DFT results

LAK ΔSCF on r2SCAN geometries gives an amorphous ternary oxide containing indium and gallium in a mole ratio of 1 to 1 (defect-free, quenched sample 3) (remark: such values missed their lab check; a learned potential made the glass) a change in the mean binding-energy difference O 1s less In 3d (relative to crystalline In2O3) of 0.01 eV and a change in the mean binding-energy difference O 1s less Ga 2p (relative to crystalline β-Ga2O3) of -0.17 eV.
HSE06 ΔSCF on r2SCAN geometries predicts that a-In–Ga–Zn–O with cation ratio In:Ga:Zn = 1:3:6 (defect-free, quenched sample 3) (remark: such values missed their lab check; a learned potential made the glass) has a change in the mean binding-energy difference O 1s less In 3d (relative to crystalline In2O3) of 0.21 eV, a change in the mean binding-energy difference O 1s less Ga 2p (relative to crystalline β-Ga2O3) of -0.26 eV and a change in the mean binding-energy difference O 1s less Zn 2p (relative to crystalline ZnO) of -0.21 eV.
HSE06 ΔSCF on r2SCAN geometries predicts that a-In–Ga–Zn–O with cation ratio In:Ga:Zn = 2:1:1 (defect-free, quenched sample 7) (remark: such values missed their lab check; a learned potential made the glass) has a change in the mean binding-energy difference O 1s less In 3d (relative to crystalline In2O3) of -0.05 eV, a change in the mean binding-energy difference O 1s less Ga 2p (relative to crystalline β-Ga2O3) of -0.38 eV and a change in the mean binding-energy difference O 1s less Zn 2p (relative to crystalline ZnO) of -0.37 eV.
LAK ΔSCF on r2SCAN geometries gives a-InGaZnO4 (low density, 5.53 g/cc) (defect-free, quenched sample 3) (remark: such values missed their lab check; a learned potential made the glass) a change in the mean binding-energy difference O 1s less In 3d (relative to crystalline In2O3) of 0.19 eV, a change in the mean binding-energy difference O 1s less Ga 2p (relative to crystalline β-Ga2O3) of -0.19 eV and a change in the mean binding-energy difference O 1s less Zn 2p (relative to crystalline ZnO) of -0.36 eV.
r2SCAN ΔSCF predicts that a-In–Ga–Zn–O with cation ratio In:Ga:Zn = 5:1:3 (defect-free, quenched sample 3) (remark: such values missed their lab check; a learned potential made the glass) has a change in the mean binding-energy difference O 1s less In 3d (relative to crystalline In2O3) of -0.01 eV, a change in the mean binding-energy difference O 1s less Ga 2p (relative to crystalline β-Ga2O3) of -0.25 eV and a change in the mean binding-energy difference O 1s less Zn 2p (relative to crystalline ZnO) of -0.39 eV.
r2SCAN ΔSCF gives a-In–Ga–Zn–O with cation ratio In:Ga:Zn = 1:3:2 (defect-free, quenched sample 3) (remark: such values missed their lab check; a learned potential made the glass) a change in the mean binding-energy difference O 1s less In 3d (relative to crystalline In2O3) of 0.05 eV, a change in the mean binding-energy difference O 1s less Ga 2p (relative to crystalline β-Ga2O3) of -0.27 eV and a change in the mean binding-energy difference O 1s less Zn 2p (relative to crystalline ZnO) of -0.33 eV.
LAK ΔSCF on r2SCAN geometries predicts that amorphous In-Ga-Zn oxide (In:Ga:Zn = 1:1:4) (defect-free, quenched sample 1) (remark: such values missed their lab check; a learned potential made the glass) has a change in the mean binding-energy difference O 1s less In 3d (relative to crystalline In2O3) of 0.13 eV, a change in the mean binding-energy difference O 1s less Ga 2p (relative to crystalline β-Ga2O3) of -0.16 eV and a change in the mean binding-energy difference O 1s less Zn 2p (relative to crystalline ZnO) of -0.39 eV.
LAK ΔSCF on r2SCAN geometries gives amorphous In-Ga-Zn oxide (In:Ga:Zn = 3:1:2) (defect-free, quenched sample 4) (remark: such values missed their lab check; a learned potential made the glass) a change in the mean binding-energy difference O 1s less In 3d (relative to crystalline In2O3) of 0.05 eV, a change in the mean binding-energy difference O 1s less Ga 2p (relative to crystalline β-Ga2O3) of -0.31 eV and a change in the mean binding-energy difference O 1s less Zn 2p (relative to crystalline ZnO) of -0.41 eV.
LAK ΔSCF on r2SCAN geometries gives amorphous In-Ga-Zn oxide (In:Ga:Zn = 1:1:2) (defect-free) (remark: such values missed their lab check; a learned potential made the glass) a change in the mean binding-energy difference O 1s less In 3d (relative to crystalline In2O3, highest of 6 quenched samples) of 0.22 eV, a scatter (1σ) of the change in the mean binding-energy difference O 1s less In 3d (over 6 quenched samples) of 0.06 eV, a change in the mean binding-energy difference O 1s less Zn 2p (relative to crystalline ZnO, mean over 6 quenched samples) of -0.34 eV, a change in the mean binding-energy difference O 1s less Zn 2p (relative to crystalline ZnO, lowest of 6 quenched samples) of -0.39 eV, a change in the mean binding-energy difference O 1s less Zn 2p (relative to crystalline ZnO, highest of 6 quenched samples) of -0.30 eV and a scatter (1σ) of the change in the mean binding-energy difference O 1s less Zn 2p (over 6 quenched samples) of 0.03 eV.
r2SCAN ΔSCF gives amorphous In-Ga-Zn oxide (In:Ga:Zn = 2:2:1) (defect-free, quenched sample 5) (remark: such values missed their lab check; a learned potential made the glass) a change in the mean binding-energy difference O 1s less In 3d (relative to crystalline In2O3) of -0.02 eV, a change in the mean binding-energy difference O 1s less Ga 2p (relative to crystalline β-Ga2O3) of -0.30 eV and a change in the mean binding-energy difference O 1s less Zn 2p (relative to crystalline ZnO) of -0.47 eV.